{"compound": "(11-20)-oriented intermetallic CaAu2Al surface", "space_group": "R-3m", "system": "8.9 Å film", "method": "HSE06 hybrid DFT", "remark": "doubtful", "density of states within about 0.2 eV of the Fermi level [states/eV per atom]": 0.528}
{"compound": "Ba2NiP", "space_group": "R3m", "method": "r2SCAN+rVV10", "density of states within about 0.4 eV of the Fermi level [states/eV per atom]": 0.614}
{"compound": "As2 Ge2 Te5", "space_group": "P-3m1", "system": "vanadium atom occupying a Ge lattice site, 1 in 8", "method": "rVV10", "substitution energy [eV]": 0.19}
{"compound": "Ru3Ir", "space_group": "P63/mmc", "system": "Ni substituting for Ru, 1 in 18", "method": "r2SCAN meta-GGA", "substitution energy [eV]": 0.52}
{"compound": "(100)-oriented intermetallic FeRhNi2 surface", "space_group": "I4/mmm", "system": "5.3 Å film", "method": "DFT (PBEsol)", "surface energy [J/m²]": 2.68}
{"compound": "As3 Ga6 N1 P2", "space_group": "Pm", "system": "S atom occupying a N lattice site, 1 in 4", "method": "r2SCAN meta-GGA", "lattice constant a [Å]": 6.666, "lattice constant b [Å]": 3.874, "lattice constant c [Å]": 9.402, "mean distance from the doped site to its 4 nearest neighbours [Å]": 2.530, "change in volume per atom [%]": 2.459}
{"compound": "RbNaCdO2 (rubidium sodium cadmium oxide)", "system": "thin (001)-oriented layer, about 7 Å thick (on the ordered crystal's own axes), with K for the outermost Rb", "method": "DFT-LDA", "computed band gap [eV]": 1.25}
{"compound": "Cu1 Li5 S8 Sb2", "space_group": "P1", "method": "DFT (PBEsol)", "volume [Å³ per atom]": 21.0}
{"compound": "SrY2F8 (strontium yttrium fluoride)", "space_group": "C2", "system": "(001) surface plane, 10.3 Å film", "method": "DFT-LDA", "remark": "doubtful: it includes the strain energy of another functional's geometry", "surface energy [J/m²]": 0.74}
{"compound": "In2Te5(I)", "system": "Si atom occupying an In lattice site (site 2 of 2), 25% Si", "method": "r2SCAN+D3(BJ)", "lattice constant a [Å]": 4.534, "lattice constant b [Å]": 16.30, "lattice constant c [Å]": 13.40, "mean distance from the doped site to its 4 nearest neighbours [Å]": 2.594, "change in volume per atom [%]": 0.265}
{"compound": "Pd2NiF8", "space_group": "C2/m", "system": "(100) surface, 8.9 Å film", "method": "r2SCAN meta-GGA", "remark": "not the ground state", "density of states within about 0.2 eV of the Fermi level [states/eV per atom]": 0.276, "largest spin moment on one atom [μB]": 1.114}
{"compound": "FeB4 (iron boride)", "space_group": "Pnnm", "system": "(010) surface plane, 5.3 Å film", "method": "DFT (PBEsol)", "surface energy [J/m²]": 4.09}
{"compound": "(010)-oriented intermetallic Ta2Nb3Ru surface", "space_group": "Cmmm", "system": "20.4 Å film", "method": "BEEF-vdW", "remark": "doubtful: it includes the strain energy of another functional's geometry", "surface energy [J/m²]": 2.44}
{"compound": "Bi4 Lu7 N4 Y1", "space_group": "I-42m", "method": "MACE-MPA-0 (machine-learned potential)", "formation energy [eV per atom]": -1.29}
{"compound": "D019 MoCo3", "space_group": "P63/mmc", "system": "Hf substituting for Mo, 1 in 6", "method": "DFT (PBEsol)", "density of states within about 0.4 eV of the Fermi level [states/eV per atom]": 0.945, "spin polarisation near the Fermi level [%]": -1.40, "net spin moment of the cell [μB]": 2.024, "largest spin moment on one atom [μB]": 0.166}
{"compound": "Be2SnGeP4", "space_group": "I-4", "system": "(100) surface, 10.5 Å film", "method": "HSE06 hybrid DFT", "remark": "doubtful: the cells may differ in a second way, such as a distortion that only some of them made, so their differences needn't come from the stated change", "ionization potential [eV]": 5.37}
{"compound": "Ca2Pt3Cu", "space_group": "R-3m", "system": "Li substituting for Cu, 1 in 4", "method": "r2SCAN+rVV10", "substitution energy [eV]": -0.17}
{"compound": "ZrGa2-type TiAl2", "system": "Ru atom occupying an Al lattice site (site 1 of 3), 4.17% Ru", "method": "DFT (PBEsol)", "density of states within about 0.4 eV of the Fermi level [states/eV per atom]": 0.557}
{"compound": "As1 Pd2 Te1", "space_group": "P21/c", "method": "PET-OMat-S (machine-learned potential)", "volume [Å³ per atom]": 19.9}
{"compound": "SrRh2Ga2", "space_group": "I4/mmm", "system": "neutral N interstitial, 25-atom cell", "method": "r2SCAN meta-GGA", "largest shift of a host atom [Å]": 0.439}
{"compound": "orthorhombic perovskite CsPbCl3", "system": "neutral Cl-site vacancy (site 1 of 2), 40-atom cell, from the pure elements", "method": "r2SCAN meta-GGA", "remark": "doubtful", "formation energy [eV]": 3.57}
{"compound": "Ge2 O12 Si1 Zn6", "space_group": "P1", "method": "HSE06 hybrid DFT", "remark": "doubtful", "hole mass (harmonic mean over directions) [m_e]": 3.488}
{"compound": "CaPdNi3B (calcium palladium nickel boride)", "space_group": "P6/mmm", "system": "neutral Ca-on-Ni antisite, 36-atom cell", "method": "r2SCAN meta-GGA", "density of states within about 0.4 eV of the Fermi level [states/eV per atom]": 0.426}
{"compound": "H3 Li1 O2", "space_group": "C2/m", "system": "neutral H-site vacancy (site 1 of 2), 48-atom cell", "method": "r2SCAN+D4", "computed widest gap near the Fermi level [eV]": 3.854, "computed gap between filled and empty levels [eV]": 1.761}